Computed values

| Crystal | Case | Method | Remark | Adsorption energy before reaction (negative if bound) [eV] |
|---|---|---|---|---|
| bare monoclinic HfO2(-111) | ligand transfer O* + PCl3 → O-PCl2* + Cl*, which hands Cl to a top Hf atom (originally bonded to 6 O), 1.31 nm² cell | HSE06-D3(BJ)//r2SCAN+rVV10 | not checked against measurements | -1.26 |